Within DFT-PBEsol, Cu6SnGe (space group P4/mmm) is found to have a cell volume per atom of 13 A^3/atom.

ZnPd₂In (space group P4/mmm) was studied in RPA@r2SCAN (remark: doubtful: it includes the strain energy of another functional's geometry), where its ΔE relative to Fm3̄m equals 7.63 meV/atom.

RePt₃O₆ (space group Cmmm) was studied in SOGGA, where its DOS within ~0.2 eV of EF equals 0.545 states/eV per atom.

Rb₃CoH₆ (space group Fm3̄m) (+2.4% biaxial strain in the (111) plane) was studied in PBEsol+DMFT, where its maximum long-time d-shell magnetic moment in the paramagnetic phase equals 0.000 μB and its maximum equal-time d-shell moment equals 1.188 μB.

Ta₇Pd₆ (space group R3̄m) (on the lattice of Ta7Ni6) was studied in DFT-HSE06, where its DOS within ~0.4 eV of EF equals 0.610 states/eV per atom.

Within DFT-r2SCAN, Hf₄Mn (space group I4/m) (on the lattice of Ta4Mn) is found to have an average nearest-neighbor distance of 2.609 Å and a mean bond length between the Hf site and its 14 nearest neighbours of 2.989 Å.

Cu₂CaSiSSe₃ (space group Cm) was studied in DFT-r2SCAN, where its ρ equals 4.371 g/cc, its average nearest-neighbor distance equals 2.295 Å, its unit cell dimension a equals 8.853 Å, its b-axis length equals 8.352 Å, its c-axis lattice parameter equals 6.453 Å and its angle β between the conventional lattice vectors a and c equals 132.3 degrees.

Within DFT-PBEsol, ScTaNb (space group P3m1) is found to have an enthalpy of formation of 0.1 eV per atom.

TaPd₆Zn (space group P4/mmm) (at 6 GPa) was studied in r2SCAN+SOC, where its cell volume per atom equals 14 A^3/atom.

Within mTASK, HfV₂WO₁₀ (space group P4) (remark: doubtful) is found to have a hole effective mass (harmonic mean over directions) of 0.549 m_e.

Within MACE-MPA-0 (machine-learned potential), La₂Rh₃Al (space group R3̄m) is found to have a cell volume per atom of 20 A^3/atom.

Within DFT-HSE06, PdCrSe₄ (space group P2/m) (spins alternating (001) planes) is found to have a largest single-site spin moment (m_max) of 3.062 μB.

Within DFT-HSE06, SrCd₂F₆ (space group C2/m) is found to have an enthalpy of formation of -2.9 eV per atom.

MnCoAl (space group I4mm) was studied in PET-OMat-S (machine-learned potential) (remark: doubtful: it relaxed to a cell whose proportions differ from the given one's by over 8%), where its elastic stiffness c44 equals 104.9 GPa, its VRH Poisson's ratio equals 0.278, its polycrystalline longitudinal elastic wave velocity vl equals 5.946 km/s, its transverse sound velocity vt of the polycrystalline aggregate equals 3.296 km/s and its Debye temperature from elastic wave velocities equals 470.1 K.

CoCu (space group P-3m1) was studied in EAM (force field), where its cell volume per atom equals 12 A^3/atom.

Within r2SCAN+D3(BJ), ReF₆ (space group P3̄1m) is found to have a cell volume per atom of 14 A^3/atom.